DFT results

| crystal | system | method | remark | nuclear quadrupole coupling constant C_Q of ¹⁷O [MHz] | quadrupolar asymmetry |
|---|---|---|---|---|---|
| amorphous InGaZnO4 (a-InGaZnO4) | O atom (bonded to 2 Ga and 1 Zn; to 1 In, 1 Ga and 1 Zn without the defect; 1.69 Å from the defect) at an O vacancy (charge +2; the missing O was bonded to 1 Ga and 3 Zn; nearest metals Zn at 2.1 Å, Zn at 2.1 Å, Ga at 2.1 Å, Zn at 2.3 Å and Ga at 3.1 Å) | r²SCAN | such values missed their lab check; a learned potential made the glass; the sign means little, as η is near 1 | 4.61 | 0.92 |